First-principles data

We ran r2SCAN on an O atom (bonded to 3 In and 1 Ga; 3.68 Å from the defect) at an O vacancy holding two H (charge 0; as two H on metals; the missing O was bonded to 2 In, 1 Ga and 1 Zn; nearest metals Ga at 2.0 Å, In at 2.4 Å, Zn at 2.4 Å, In at 2.5 Å and In at 3.2 Å) in amorphous mixed oxide of indium, gallium and zinc in the atomic proportions 4:1:1 (remark: not checked against measurements; a learned potential made the glass; with the core hole its sign may differ) and found that its initial-state oxygen 1s core-electron binding energy minus its mean value in the film without defects is 0.00 eV and its ΔEB(O 1s, initial state) with respect to the same site in the defect-free cell is -0.04 eV.

We ran r2SCAN on an O atom (bonded to 2 In and 1 Zn; 3.50 Å from the defect) at an O vacancy holding one H (charge +1; as H on metal; the missing O was bonded to 1 In, 1 Ga and 1 Zn; nearest metals Ga at 1.5 Å, Zn at 2.4 Å, In at 3.3 Å, Zn at 3.4 Å and Zn at 3.4 Å) in InGaZnO4 in a low-density amorphous state at 5.24 g/cm³ (remark: not checked against measurements; a learned potential made the glass; without the cell's charged background, about 0.2 eV higher per unit of positive charge; with the core hole its sign may differ) and found that its initial-state oxygen 1s core-electron binding energy minus its mean value in the film without defects is -0.28 eV and its ΔEB(O 1s, initial state) with respect to the same site in the defect-free cell is -0.08 eV.

We ran r2SCAN on an O atom (bonded to 4 Zn; 3.78 Å from the defect) at an O vacancy holding one H (charge -1; as H on metal; the missing O was bonded to 1 In and 3 Zn; nearest metals In at 1.4 Å, Zn at 1.8 Å, Zn at 2.1 Å, Zn at 2.7 Å and Zn at 3.3 Å) in indium zinc oxide (amorphous, 1 In per 3 Zn) (remark: not checked against measurements; a learned potential made the glass; it may ionize in a larger cell; metals trap two of the electrons, and in HSE06 such forms are almost never as stable as charge +1; without the cell's charged background, about 0.2 eV higher per unit of positive charge; with the core hole its sign may differ) and found that its initial-state oxygen 1s core-electron binding energy minus its mean value in the film without defects is -0.45 eV and its ΔEB(O 1s, initial state) with respect to the same site in the defect-free cell is -0.28 eV.

When an O atom (bonded to 4 In; 3.40 Å from the defect) at an O vacancy (charge 0; the missing O was bonded to 3 In; nearest metals In at 1.8 Å, In at 1.8 Å, In at 2.1 Å, Ga at 3.6 Å and Zn at 3.7 Å) in amorphous mixed oxide of indium, gallium and zinc in the atomic proportions 3:1:2 is calculated with r2SCAN (remark: not checked against measurements; a learned potential made the glass; with the core hole its sign may differ), the initial-state oxygen 1s core-electron binding energy minus its mean value in the film without defects is 0.37 eV and the ΔEB(O 1s, initial state) with respect to the same site in the defect-free cell is 0.03 eV.

We ran r2SCAN on an O atom (bonded to 2 Ga and 1 Zn; 3.89 Å from the defect) at interstitial H (charge +1; as a hydroxyl; nearest metals Zn at 2.3 Å, Ga at 2.4 Å, Zn at 2.9 Å, Zn at 3.0 Å and In at 3.0 Å) in amorphous mixed oxide of indium, gallium and zinc in the atomic proportions 2:1:1 (remark: not checked against measurements; a learned potential made the glass; the structure isn't a minimum in HSE06; without the cell's charged background, about 0.2 eV higher per unit of positive charge; with the core hole its sign may differ) and found that its initial-state oxygen 1s core-electron binding energy minus its mean value in the film without defects is 0.61 eV and its ΔEB(O 1s, initial state) with respect to the same site in the defect-free cell is 0.23 eV.

When an O atom (bonded to 3 In; 3.16 Å from the defect) at an O vacancy (charge +2; the missing O was bonded to 4 In; nearest metals In at 2.3 Å, In at 2.3 Å, In at 2.5 Å, In at 3.0 Å and In at 3.2 Å) in indium gallium oxide (amorphous, 3 In per 1 Ga) is calculated with r2SCAN (remark: not checked against measurements; a learned potential made the glass; includes a lasting rearrangement of the glass; without the cell's charged background, about 0.2 eV higher per unit of positive charge; with the core hole its sign may differ), the initial-state oxygen 1s core-electron binding energy minus its mean value in the film without defects is -0.36 eV and the ΔEB(O 1s, initial state) with respect to the same site in the defect-free cell is -0.14 eV.

When an O atom (bonded to 1 In, 1 Ga and 1 Zn; 3.13 Å from the defect) at interstitial H (charge -1; as H on metal; nearest metals Ga at 1.6 Å, In at 2.5 Å, Zn at 3.3 Å, Zn at 3.3 Å and In at 3.3 Å) in amorphous mixed oxide of indium, gallium and zinc in the atomic proportions 2:2:1 is calculated with r2SCAN (remark: not checked against measurements; a learned potential made the glass; usually not the lowest form at this charge; without the cell's charged background, about 0.2 eV higher per unit of positive charge; with the core hole its sign may differ), the initial-state oxygen 1s core-electron binding energy minus its mean value in the film without defects is -0.80 eV and the ΔEB(O 1s, initial state) with respect to the same site in the defect-free cell is 0.00 eV.

We ran r2SCAN on an O atom (bonded to 1 In, 1 Ga and 1 Zn; 3.50 Å from the defect) at an O vacancy holding two H (charge 0; as two H on metals; the missing O was bonded to 2 In and 2 Zn; nearest metals In at 2.2 Å, In at 2.2 Å, Zn at 2.6 Å, Zn at 3.1 Å and In at 3.7 Å) in amorphous In-Ga-Zn oxide (In:Ga:Zn = 2:1:2) (remark: not checked against measurements; a learned potential made the glass; with the core hole its sign may differ) and found that its initial-state oxygen 1s core-electron binding energy minus its mean value in the film without defects is 0.06 eV and its ΔEB(O 1s, initial state) with respect to the same site in the defect-free cell is 0.25 eV.

When an O atom (bonded to 2 In and 2 Zn; 3.28 Å from the defect) at interstitial H (charge +1; as a hydroxyl; nearest metals Ga at 2.5 Å, In at 2.5 Å, In at 2.6 Å, Ga at 2.7 Å and In at 2.8 Å) in amorphous mixed oxide of indium, gallium and zinc in the atomic proportions 4:2:3 is calculated with r2SCAN (remark: not checked against measurements; a learned potential made the glass; without the cell's charged background, about 0.2 eV higher per unit of positive charge; with the core hole its sign may differ), the initial-state oxygen 1s core-electron binding energy minus its mean value in the film without defects is -0.44 eV and the ΔEB(O 1s, initial state) with respect to the same site in the defect-free cell is 0.09 eV.

When an O atom (bonded to 1 In and 2 Zn; 3.80 Å from the defect) at interstitial H (charge -1; as H on metal; nearest metals Zn at 1.6 Å, In at 2.0 Å, Zn at 3.0 Å, Ga at 3.1 Å and Zn at 3.2 Å) in amorphous mixed oxide of indium, gallium and zinc in the atomic proportions 5:1:6 is calculated with r2SCAN (remark: not checked against measurements; a learned potential made the glass; usually not the lowest form at this charge; without the cell's charged background, about 0.2 eV higher per unit of positive charge; with the core hole its sign may differ), the initial-state oxygen 1s core-electron binding energy minus its mean value in the film without defects is 0.34 eV and the ΔEB(O 1s, initial state) with respect to the same site in the defect-free cell is 0.05 eV.

We ran r2SCAN on an O atom (bonded to 1 In, 1 Ga and 1 Zn; 3.33 Å from the defect) at an O vacancy (charge 0; the missing O was bonded to 2 In, 1 Ga and 1 Zn; nearest metals Zn at 1.8 Å, In at 1.8 Å, Ga at 2.3 Å, In at 2.6 Å and Zn at 3.3 Å) in amorphous In-Ga-Zn oxide (In:Ga:Zn = 1:3:6) (remark: not checked against measurements; a learned potential made the glass; it may ionize in a larger cell; with the core hole its sign may differ) and found that its initial-state oxygen 1s core-electron binding energy minus its mean value in the film without defects is -0.71 eV and its ΔEB(O 1s, initial state) with respect to the same site in the defect-free cell is -0.02 eV.

When an O atom (bonded to 3 In and 1 Zn; to 4 In and 1 Zn without the defect; 3.34 Å from the defect) at an O vacancy (charge +2; the missing O was bonded to 4 In; nearest metals In at 2.1 Å, In at 2.2 Å, In at 2.4 Å, In at 2.8 Å and In at 3.6 Å) in indium zinc oxide (amorphous, 5 In per 1 Zn) is calculated with r2SCAN (remark: not checked against measurements; a learned potential made the glass; without the cell's charged background, about 0.2 eV higher per unit of positive charge; with the core hole its sign may differ), the initial-state oxygen 1s core-electron binding energy minus its mean value in the film without defects is 0.04 eV and the ΔEB(O 1s, initial state) with respect to the same site in the defect-free cell is 0.21 eV.

When an O atom (bonded to 1 Ga and 2 Zn; 1.70 Å from the defect) at an O vacancy holding two H (charge +2; as one H on metal and a hydroxyl; the missing O was bonded to 1 In and 3 Zn; nearest metals Zn at 2.0 Å, Zn at 2.0 Å, In at 2.1 Å, Zn at 2.4 Å and Zn at 3.6 Å) in amorphous mixed oxide of indium, gallium and zinc in the atomic proportions 1:1:2 is calculated with r2SCAN (remark: not checked against measurements; a learned potential made the glass; without the cell's charged background, about 0.2 eV higher per unit of positive charge; with the core hole its sign may differ), the initial-state oxygen 1s core-electron binding energy minus its mean value in the film without defects is 0.64 eV and the ΔEB(O 1s, initial state) with respect to the same site in the defect-free cell is 0.73 eV.

When an O atom (bonded to 3 Ga and 1 Zn; 2.57 Å from the defect) at an O vacancy (charge 0; the missing O was bonded to 3 Ga; nearest metals Ga at 1.4 Å, Ga at 1.5 Å, Ga at 2.1 Å, Ga at 3.2 Å and Ga at 3.3 Å) in amorphous Ga-Zn oxide (Ga:Zn = 5:1) is calculated with r2SCAN (remark: not checked against measurements; a learned potential made the glass; with the core hole its sign may differ), the initial-state oxygen 1s core-electron binding energy minus its mean value in the film without defects is 0.24 eV and the ΔEB(O 1s, initial state) with respect to the same site in the defect-free cell is -0.20 eV.

We ran r2SCAN on an O atom (bonded to 1 Ga and 3 Zn; 2.78 Å from the defect) at interstitial H (charge -1; as H on metal; nearest metals Zn at 1.7 Å, In at 2.0 Å, In at 2.6 Å, Zn at 3.0 Å and Ga at 3.1 Å) in amorphous mixed oxide of indium, gallium and zinc in the atomic proportions 1:2:1 (remark: not checked against measurements; a learned potential made the glass; usually not the lowest form at this charge; without the cell's charged background, about 0.2 eV higher per unit of positive charge; with the core hole its sign may differ) and found that its initial-state oxygen 1s core-electron binding energy minus its mean value in the film without defects is 0.32 eV and its ΔEB(O 1s, initial state) with respect to the same site in the defect-free cell is -0.14 eV.

When an O atom (bonded to 2 Ga and 1 Zn; 2.84 Å from the defect) at an O vacancy holding one H (charge -1; as H on metal; the missing O was bonded to 3 Ga; nearest metals Ga at 1.6 Å, Ga at 1.8 Å, Ga at 2.1 Å, Ga at 3.4 Å and Ga at 3.6 Å) in amorphous mixed oxide of indium, gallium and zinc in the atomic proportions 1:3:2 is calculated with r2SCAN (remark: not checked against measurements; a learned potential made the glass; metals trap two of the electrons, and in HSE06 such forms are almost never as stable as charge +1; without the cell's charged background, about 0.2 eV higher per unit of positive charge; with the core hole its sign may differ), the initial-state oxygen 1s core-electron binding energy minus its mean value in the film without defects is -0.53 eV and the ΔEB(O 1s, initial state) with respect to the same site in the defect-free cell is -0.27 eV.

When an O atom (bonded to 2 Ga and 1 Zn; 3.46 Å from the defect) at interstitial H (charge -1; as a hydroxyl; nearest metals Ga at 2.3 Å, Zn at 2.5 Å, Zn at 2.8 Å, Zn at 2.9 Å and Zn at 3.0 Å) in gallium zinc oxide (amorphous, 1 Ga per 1 Zn) is calculated with r2SCAN (remark: not checked against measurements; a learned potential made the glass; metals trap two of the electrons, and in HSE06 such forms are almost never as stable as charge +1; includes a lasting rearrangement of the glass; without the cell's charged background, about 0.2 eV higher per unit of positive charge; with the core hole its sign may differ), the initial-state oxygen 1s core-electron binding energy minus its mean value in the film without defects is -0.33 eV and the ΔEB(O 1s, initial state) with respect to the same site in the defect-free cell is 0.42 eV.

We ran r2SCAN on an O atom (bonded to 2 In and 2 Ga; 2.47 Å from the defect) at an O vacancy holding two H (charge 0; as two H on metals; the missing O was bonded to 2 In and 1 Zn; nearest metals In at 2.0 Å, Zn at 2.3 Å, In at 2.4 Å, Ga at 2.8 Å and Ga at 3.4 Å) in amorphous In-Ga-Zn oxide (In:Ga:Zn = 3:2:1) (remark: not checked against measurements; a learned potential made the glass; with the core hole its sign may differ) and found that its initial-state oxygen 1s core-electron binding energy minus its mean value in the film without defects is 0.42 eV and its ΔEB(O 1s, initial state) with respect to the same site in the defect-free cell is 0.07 eV.

We ran r2SCAN on an O atom (bonded to 3 In; to 4 In without the defect; 2.26 Å from the defect) at an O vacancy (charge +2; the missing O was bonded to 4 In; nearest metals In at 2.2 Å, In at 2.5 Å, In at 2.6 Å, In at 2.6 Å and In at 3.7 Å) in amorphous mixed oxide of indium, gallium and zinc in the atomic proportions 10:1:1 (remark: not checked against measurements; a learned potential made the glass; without the cell's charged background, about 0.2 eV higher per unit of positive charge; with the core hole its sign may differ) and found that its initial-state oxygen 1s core-electron binding energy minus its mean value in the film without defects is -0.43 eV and its ΔEB(O 1s, initial state) with respect to the same site in the defect-free cell is 0.03 eV.

We ran r2SCAN on an O atom (bonded to 3 In and 1 Zn; 2.51 Å from the defect) at an O vacancy holding two H (charge +2; as one H on metal and a hydroxyl; the missing O was bonded to 2 In, 1 Ga and 1 Zn; nearest metals Ga at 1.8 Å, In at 2.2 Å, Zn at 2.5 Å, In at 2.5 Å and In at 3.6 Å) in amorphous mixed oxide of indium, gallium and zinc in the atomic proportions 2:3:1 (remark: not checked against measurements; a learned potential made the glass; without the cell's charged background, about 0.2 eV higher per unit of positive charge; with the core hole its sign may differ) and found that its initial-state oxygen 1s core-electron binding energy minus its mean value in the film without defects is -0.11 eV and its ΔEB(O 1s, initial state) with respect to the same site in the defect-free cell is 0.09 eV.

We ran r2SCAN on an O atom (bonded to 1 In and 3 Zn; 3.57 Å from the defect) at interstitial H (charge +1; as a hydroxyl; nearest metals Zn at 2.3 Å, Zn at 2.5 Å, In at 2.6 Å, Zn at 2.9 Å and In at 2.9 Å) in indium zinc oxide (amorphous, 1 In per 1 Zn) (remark: not checked against measurements; a learned potential made the glass; without the cell's charged background, about 0.2 eV higher per unit of positive charge; with the core hole its sign may differ) and found that its initial-state oxygen 1s core-electron binding energy minus its mean value in the film without defects is 0.18 eV and its ΔEB(O 1s, initial state) with respect to the same site in the defect-free cell is 0.12 eV.

We ran r2SCAN on an O atom (bonded to 2 In and 1 Ga; to 2 In and 2 Ga without the defect; 2.08 Å from the defect) at an O vacancy holding one H (charge -1; as H on metal; the missing O was bonded to 2 In and 1 Ga; nearest metals In at 1.4 Å, In at 1.9 Å, Ga at 2.2 Å, In at 3.4 Å and In at 3.4 Å) in indium gallium oxide (amorphous, 2 In per 1 Ga) (remark: not checked against measurements; a learned potential made the glass; metals trap two of the electrons, and in HSE06 such forms are almost never as stable as charge +1; without the cell's charged background, about 0.2 eV higher per unit of positive charge; with the core hole its sign may differ) and found that its initial-state oxygen 1s core-electron binding energy minus its mean value in the film without defects is -0.61 eV and its ΔEB(O 1s, initial state) with respect to the same site in the defect-free cell is -0.10 eV.

We ran r2SCAN on an O atom (bonded to 4 In; 3.64 Å from the defect) at interstitial H (charge -1; as a hydroxyl; nearest metals In at 2.6 Å, In at 2.7 Å, In at 2.8 Å, In at 2.9 Å and In at 3.0 Å) in amorphous In2O3 (remark: not checked against measurements; a learned potential made the glass; metals trap two of the electrons, and in HSE06 such forms are almost never as stable as charge +1; includes a lasting rearrangement of the glass; without the cell's charged background, about 0.2 eV higher per unit of positive charge; with the core hole its sign may differ) and found that its initial-state oxygen 1s core-electron binding energy minus its mean value in the film without defects is 0.38 eV and its ΔEB(O 1s, initial state) with respect to the same site in the defect-free cell is 0.16 eV.

We ran r2SCAN on an O atom (neighbours In at 2.04 Å (which has 5 O), In at 2.11 Å (5 O), In at 2.15 Å (6 O); 2.53 Å from the defect) at an O vacancy holding two H (charge 0; as two H on metals; the missing O was bonded to 3 In and 1 Ga; nearest metals Ga at 1.8 Å, In at 2.3 Å, In at 2.7 Å, In at 2.7 Å and In at 3.4 Å) in amorphous In-Ga-Zn oxide (In:Ga:Zn = 3:1:1) (remark: not checked against measurements; a learned potential made the glass; with the core hole its sign may differ) and found that its initial-state oxygen 1s core-electron binding energy minus its mean value in the film without defects is -0.43 eV and its ΔEB(O 1s, initial state) with respect to the same site in the defect-free cell is -0.82 eV.